Simulation summary

Calculations on a substitutional Ta impurity at the Al site in NiAs-type aluminium arsenide (1 in 18) with optB88-vdW (remark: doubtful: it includes the strain energy of another functional's geometry) yield a substitutional energy of 0.4 eV.

Calculations on CuAsSe (100) (Pnma) (17.4 Å film) with r2SCAN yield a surface energy per unit area of 0.4 J/m^2.